Simulation summary

crystal  space group  case  functional  binding energy of the loosest Na atom [eV]  voltage for the loosest Na atom [V]  volume that the loosest Na atom takes up [Å³]  change of the cell's net moment with one Na atom removed [μB]
NaTaWB6  R3m, rhombohedral  element: Na  r²SCAN  -0.02  -0.02  5.3  0.00